First-principles data

Crystal; Symmetry; Functional; Volume [Å^3/atom]
K6SrBr8; Fm-3m; DFT-r2SCAN; 38.5
Ga2GeBi2; C2/m; r2SCAN+rVV10; 25.6
TaCo2Pd; R-3m; DFT-r2SCAN; 13.2
SnSiTe3; P-31m; DFT-r2SCAN; 33.0